{"compound": "Si(111) with a full monolayer of Cl, one bound to each top Si atom", "system": "surface Si atom (bonded to 2 Cl, and to 2 F of the adsorbate; 2.4 Å above the adsorbate-free surface's top heavy atom) beside reacted ClF3 (split into Cl (on Si), 2 × F (on Si) and Cl2FSi (with Cl2Si from the slab, with no bond to the surface)), adsorption density 0.87 nm⁻²", "method": "r²SCAN+rVV10", "remark": "other products may be lower", "bonded Si–Cl distance [Å]": 2.01, "Si(surface)-F(adsorbate) bond distance [Å]": 1.57}
{"compound": "hydroxylated α-Al2O3(0001) surface with 15.3 bridging OH groups per nm²", "system": "Si atom (in Cl4Si2; bonded to Cl and Si, and to 2 O of the surface) of the adsorbed product of the step O-H* + O-Si(SiCl3)Cl2* → (O)2Si(SiCl3)Cl* + HCl (earlier: Si2Cl6 binds at O-H and loses Cl as HCl; SiCl3 = trichlorosilyl), adsorption density 0.73 nm⁻²", "method": "r²SCAN+rVV10", "remark": "the product may have lower forms", "bonded Si–Cl distance [Å]": 2.09, "Si–Si bond length [Å]": 2.37, "shortest Si(adsorbate)–O(surface) bond length [Å]": 1.61, "maximum Si–O bond distance to the substrate [Å]": 1.63, "height along the surface normal, measured from the adsorbate-free slab's topmost heavy atom [Å]": 1.2}